DFT results

compound  case  functional  remark  result
clean (0001) facet of Ru  tetrakis(dimethylamido)hafnium adsorbed on a full inhibitor layer of pentanenitrile (bound by BuCN → C5H8N* + ½ H2; 2.5 per nm²), less one molecule per cell,, 1.57 nm² cell  transition-state theory on optB88-vdW//r2SCAN+rVV10  not checked against measurements; with estimated vibrations  Arrhenius Ea for molecular desorption at 250 °C 1.98 eV; log10 of the rate coefficient for molecular desorption in s⁻¹ at 150 °C -0.1; log10 of the rate coefficient for molecular desorption in s⁻¹ at 250 °C 4.5; log10 of the rate coefficient for molecular desorption in s⁻¹ at 350 °C 7.5
Cl-covered m-HfO2(-111) (terminal: 2.3 nm⁻², bridging: 6.9 nm⁻²)  methoxo(methyl)bis(methylcyclopentadienyl)hafnium adsorbed, 1.31 nm² cell  transition-state theory on r2SCAN+rVV10  not checked against measurements; includes the strain of a crowded layer  Arrhenius Ea for molecular desorption at 250 °C 0.65 eV; log10 of the frequency factor for molecular desorption in s⁻¹ at 250 °C 18.7; log10 of the rate coefficient for molecular desorption in s⁻¹ at 150 °C 11.0; log10 of the rate coefficient for molecular desorption in s⁻¹ at 250 °C 12.5
β-Si3N4(0001) with 6.0 Si-H and 6.0 NH per nm²  (cyclopentadienyl)tris(dimethylamido)hafnium adsorbed, 1.50 nm² cell  transition-state theory on ωB97M-V//r2SCAN+rVV10  not checked against measurements  Arrhenius Ea for molecular desorption at 250 °C 0.81 eV; log10 of the rate coefficient for molecular desorption in s⁻¹ at 150 °C 9.0; log10 of the rate coefficient for molecular desorption in s⁻¹ at 250 °C 10.9; log10 of the rate coefficient for molecular desorption in s⁻¹ at 350 °C 12.1; log10 of the rate coefficient for molecular desorption in s⁻¹ at 450 °C 13.0
methylated a-SiO2 representing SiOCH, with surface densities of 2.8 nm⁻² for Si-CH3 and 1.4 nm⁻² for OH  reaction O-H* + Ir(MeCp)(chd) → O-Ir(MeCp)(chd·H)* (Ir(MeCp)(chd) = (1,3-cyclohexadiene)(methylcyclopentadienyl)iridium), 1.45 nm² cell, gas at 10 Pa  transition-state theory on r2SCAN+rVV10  this method missed its lab check on sticking probabilities; one patch of a glass that a learned potential made; the slab may have a lower form  Arrhenius Ea of the reaction from the adsorbed state at 250 °C 1.37 eV; log10 of the prefactor of the reaction from the adsorbed state in s⁻¹ at 250 °C 11.4; log10 of the first-order rate constant for reaction of the adsorbed species, in s⁻¹, at 250 °C -1.9; log10 of the backward rate constant (s⁻¹) at 250 °C 2.3; log10(r_fwd / s⁻¹) per site at 250 °C, reverse reaction neglected -8.9